Simulation summary

Q: What does RPBE//rev-vdW-DF2 give for the reaction RhO* → Rh* + O* on Rh(111) (remark: this method puts whole depositions too far uphill)?
A: The energy of reaction with all species adsorbed separately is -0.28 eV.

Q: What does rev-vdW-DF2 give for splitting of SiCl₃CH₃* into CH₃* + SiCl₃* on the mixed nickel/silicon-terminated NiSi(111) surface (remark: not checked against measurements)?
A: The energy of reaction with all species adsorbed separately is -1.17 eV.

Q: What does optB88-vdW//r2SCAN+rVV10 give for the reaction MoF6 → MoF5* + F* at a full inhibitor layer of aniline (bound by aniline → C6H6N* + ½ H2; 2.0 per nm²) on bare tungsten(110) (1.48 nm² periodic slab model) (remark: not checked against measurements; other bonds change too)?
A: The reaction energy from the separated reactants to the adsorbed products is -4.51 eV.

Task: estimate the r2SCAN+rVV10 result for the reaction C=C + HF → C(F)-CH of one molecule with one C=C bond in hydrogenated amorphous carbon (a-C:H) with 36% H (modelled as C96H54) (at one 1.34 Å bond picked as typical, with the attacked C bonded to 3 C, and the double bond's other C to 1 H and 2 C at angles of 118° and 118° to the bond) (remark: this method missed its lab check on reaction energies; the glass is a bond-switching model).
Answer: ΔE_rxn (vs. free molecule + empty glass, negative = favourable) -0.03 eV

Task: estimate the HSE06-D3(BJ)//r2SCAN+rVV10 result for the reaction O-H* + Ru(tmm)(CO)3 → O-Ru(CO)3(tmm·H)* (Ru(tmm)(CO)3 = tricarbonyl(trimethylenemethane)ruthenium) at a full inhibitor layer of aniline (bound by aniline + OH* → C6H6N* + H2O; 2.3 per nm²) on hydroxylated monoclinic ZrO₂(1̄11) with 4.5 bridging OH nm⁻² (1.33 nm² periodic slab model) (remark: not checked against measurements).
Answer: reaction energy from the separated reactants to the adsorbed products 0.10 eV

Task: estimate the HSE06-D3(BJ)//r2SCAN+rVV10 result for the reaction Zn (adatom) + Ga (top layer) → Zn (top layer) + Ga (adatom) (an adatom's exchange into the top layer) on bare GaN(112̄0) surface (1.14 nm² simulation cell) (remark: not checked against measurements).
Answer: ΔrE 0.31 eV and reaction energy for forming the product at the most favourable site found 0.34 eV

Q: What does rev-vdW-DF2 give for the reaction H2O* + I* → HI* + OH* on Ni-terminated δ-Ni2Si(100) (axes b < a < c) (remark: not checked against measurements)?
A: The energy of reaction with all species adsorbed separately is 1.23 eV.

Q: What does r2SCAN+rVV10 give for the ligand transfer F* + SiHCl(CH3)2 → Cl* + SiHF(CH3)2, which hands Cl to a top Al atom (originally bonded to 5 F) on α-AlF₃(011̄2), five-coordinated site (in-plane supercell area: 1.92 nm2) (remark: not checked against measurements; the ligand ends on another atom)?
A: The ΔE (separated reactants → separated products) is -0.04 eV and the desorption energy (E_des) of the gas-phase product is 0.91 eV.

Q: What does r2SCAN+rVV10 give for the reaction O-H* + SiHCl3 → O-SiHCl2* + HCl on a-SiO₂ with an OH site density of 4.1 sites/nm² (1.45 nm² periodic slab model) (remark: not checked against measurements; one patch of a glass that a learned potential made; the reference surface relaxed to a lower form; the slab has a lower form)?
A: The reaction energy from the separated reactants to the adsorbed products is -0.73 eV, the reaction energy between isolated reactants and isolated products is -0.29 eV and the product desorption energy is 0.44 eV.

Task: estimate the r2SCAN+rVV10//rev-vdW-DF2 result for the reaction Al(N(CH3)2)2(Cp)* → Al(N(CH3)2)(Cp)* + N(CH3)2* on Al-terminated Al3Ti(110) (remark: this method puts whole depositions too far uphill).
Answer: energy of reaction with all species adsorbed separately -0.45 eV

Q: What does optB88-vdW//rev-vdW-DF2 give for the reaction cyclo[CH2CH2CH2CH2CH2CH]* → cyclo[CH2CH2CH2CH2CHCH]* + H* on Si-terminated tetragonal WSi2(112) (remark: not checked against measurements)?
A: The energy of reaction with all species adsorbed separately is 0.26 eV.

Q: What does r2SCAN+rVV10//rev-vdW-DF2 give for the dissociation step Al(CH₃CH(CH₂)CH₃)2Cl(ad) → Al(CH₃CH(CH₂)CH₃)2(ad) + Cl(ad) on the Al/Sc-terminated Al₃Sc(111) slab (remark: this method puts whole depositions too far uphill)?
A: The energy of reaction with all species adsorbed separately is -0.09 eV.

Task: estimate the rev-vdW-DF2 result for H₂O(ads) → OH(ads) + H(ads) on the Ru(101̄5) surface (remark: not checked against measurements).
Answer: energy of reaction with all species adsorbed separately -0.83 eV

Task: estimate the optB88-vdW//rev-vdW-DF2 result for *CHOH → *CH + *OH on the Si-terminated (112) facet of tetragonal-phase MoSi₂ (remark: not checked against measurements; the surface itself rearranges).
Answer: energy of reaction with all species adsorbed separately -1.96 eV

Task: estimate the RPBE//rev-vdW-DF2 result for the reaction CH3CH2C(O)CHCHCHCH* + O* → CH3CH2C(O)CCHCHCH* + OH* on Co(0001) (remark: not checked against measurements).
Answer: energy of reaction with all species adsorbed separately 0.21 eV

Task: estimate the r2SCAN+rVV10 result for the reaction O-H* + Hf(NMe2)4 → O-Hf(NMe2)3* + HNMe2 (Hf(NMe2)4 = tetrakis(dimethylamido)hafnium) on amorphous InGaZnO4 with 6.9 OH per nm² (1.16 nm² cell) (remark: not checked against measurements; one patch of a glass that a learned potential made; the slab has a lower form).
Answer: reaction energy from the separated reactants to the adsorbed products -2.91 eV, reaction energy between isolated reactants and isolated products -1.93 eV, overall energy change from isolated reactants to isolated products (with annealing of the surface) -2.05 eV and product desorption energy 0.98 eV

Task: estimate the rev-vdW-DF2//r2SCAN+rVV10 result for the reaction [C6H6N]* + Mo(C6H6)2 → [C6H6N]Mo(C6H6)* + C6H6 at a full inhibitor layer of aniline (bound by aniline + OH* → C6H6N* + H2O; 4.5 per nm²), less one molecule per cell, on a-Al₂O₃ with an OH site density of 7.2 sites/nm² (1.11 nm² periodic slab model) (remark: not checked against measurements; a structure isn't fully relaxed; one patch of a glass that a learned potential made; the slab has a lower form).
Answer: reaction energy between isolated reactants and isolated products 1.20 eV

Task: estimate the RPBE//rev-vdW-DF2 result for the reaction Mo(N(CH3)2)3* → Mo(N(CH3)2)2* + N(CH3)2* on Mo(321) (remark: this method puts whole depositions too far uphill).
Answer: energy of reaction with all species adsorbed separately -1.60 eV

Task: estimate the RPBE//rev-vdW-DF2 result for SiBrI₃* → SiI₃* + Br* on the Si-terminated Mo₃Si(110) surface (remark: not checked against measurements).
Answer: energy of reaction with all species adsorbed separately -0.47 eV

Q: What does rev-vdW-DF2//r2SCAN+rVV10 give for the reaction Ga (second layer) + Si (top layer) → Ga (top layer) + Si (second layer) (direct exchange between the top two layers; the two bonded atoms swap places directly, with no adatom or vacancy to help) on clean Si(001)-2×1, strained by +1.5% in its plane (2.44 nm² cell) (remark: not checked against measurements; a bare dimer is flat rather than buckled in some state; on this stretched face a flat dimer may be lower)?
A: The ΔrE is -0.40 eV and the reaction energy for forming the product at the most favourable site found is -0.52 eV.

Task: estimate the HSE06-D3(BJ)//r2SCAN+rVV10 result for the reaction GeH3* → GeH2* + H* (decomposition of an adsorbed fragment; the group's H moves to a surface Si atom that is three or more bonds from its site, and its Ge atom bonds to a surface Si atom that is two bonds from its site) at the two atoms of one dimer (Si-GeH3 and Si-H) on otherwise uncovered silicon (001) surface with 2×1 periodicity (2.36 nm² simulation cell) (remark: not checked against measurements; the path was followed in a higher electronic state).
Answer: ΔrE -0.69 eV

Q: What does optB88-vdW//rev-vdW-DF2 give for the reaction AlClI* → AlCl* + I* on Al/Co-terminated CoAl(110) (remark: this method puts whole depositions too far uphill; a bond is so stretched that an adsorbate may be little more than its pieces)?
A: The energy of reaction with all species adsorbed separately is -0.16 eV.

Q: What does HSE06-D3(BJ)//r2SCAN+rVV10 give for the reaction HfCl4 → HfCl3* + Cl* on a-MoO₃ surface (4.1 OH nm⁻²) representing the native oxide of molybdenum (1.46 nm² periodic slab model) (remark: not checked against measurements; one patch of a glass that a learned potential made)?
A: The reaction energy from the separated reactants to the adsorbed products is -1.01 eV.

Q: What does optB88-vdW//rev-vdW-DF2 give for the surface reaction Al(CH₃CH(CH₂)CH₃)3(ads) + CuCl(ads) → Al(CH₃CH(CH₂)CH₃)3Cl(ads) + Cu(ads) on θ-CuAl₂(001) with Al termination (remark: this method puts whole depositions too far uphill; the surface itself rearranges)?
A: The energy of reaction with all species adsorbed separately is -0.17 eV.

Task: estimate the HSE06-D3(BJ)//r2SCAN+rVV10 result for the ligand transfer O* + SO2Cl2 → O-SO2Cl* + Cl*, which hands Cl to a top Cu atom (originally bonded to 1 O) on bare Cu2O(111) (1.24 nm² cell) (remark: not checked against measurements).
Answer: reaction energy with the separated reactants as the zero of energy -2.82 eV

Task: estimate the rev-vdW-DF2//r2SCAN+rVV10 result for the reaction AlHMe2 → C2H6Al* + H* (by C-H scission, with the H going to the surface's N; AlHMe2 = hydridodimethylaluminium) on TiN (100), bare (1.16 nm² periodic slab model) (remark: not checked against measurements).
Answer: reaction energy from the separated reactants to the adsorbed products -0.80 eV

Task: estimate the r2SCAN+rVV10 result for the reaction Si-N + HF → Si-F + H-N of one molecule with one Si-N bond in a-Si₂N₂O (site selected for a low-energy activated complex, Si–N distance 1.63 Å, first shell of 3 N and 1 O for the attacked Si and 2 Si for the leaving N, Si–N–Si = 126°) (remark: this method missed its lab check on reaction energies; a learned potential made the glass; the molecule splits at another bond first; the attacked bond doesn't fully break).
Answer: ΔE_rxn (vs. free molecule + empty glass, negative = favourable) -0.90 eV

Q: What does HSE06-D3(BJ)//r2SCAN+rVV10 give for the reaction Ge2H6 → GeH2(GeH3)* + H* on clean p(2×2)-reconstructed Ge(100) surface with asymmetric dimers (1.28 nm² periodic slab model) (remark: not checked against measurements)?
A: The reaction energy from the separated reactants to the adsorbed products is -1.82 eV.

Task: estimate the optB88-vdW//rev-vdW-DF2 result for SiI* + H* → HI* + Si* on an Si-terminated NbSi₂(101̄2) slab (remark: not checked against measurements; a pose with a barely broken bond is lower).
Answer: energy of reaction with all species adsorbed separately 1.45 eV

Task: estimate the RPBE//rev-vdW-DF2 result for cyclo[CCCH₂CHCCHCH₂CH]_ads → cyclo[CCCH₂CHCCCH₂CH]_ads + H_ads at the iridium (111) surface (remark: not checked against measurements).
Answer: energy of reaction with all species adsorbed separately -0.04 eV

Q: What does PBE0-D3(BJ) on r2SCAN+rVV10 geometries give for the reaction Si-N + H2O → Si-OH + H-N of one molecule with one Si-N bond in hydrogenated amorphous silicon carbonitride (a-SiCN:H, 21 at.% H, Si₄₆N₃₂C₂₆H₂₈ cell) (for a single 1.84 Å bond selected for its low transition-state energy, attacked Si coordinated by 1 N and 3 C, leaving N by 3 Si at 84° and 132° to that bond) (remark: the same calculation in r2SCAN+rVV10 missed its lab check on reaction energies; the glass is a bond-switching model; this glass's gap and easiest reactions may be those of defects)?
A: The ΔE_rxn (vs. free molecule + empty glass, negative = favourable) is -1.73 eV.

Task: estimate the r2SCAN+rVV10//rev-vdW-DF2 result for the reaction SiClI3* → SiI3* + Cl* on Si-terminated ZrSi2(021) (axes c < a < b) (remark: not checked against measurements).
Answer: energy of reaction with all species adsorbed separately -1.88 eV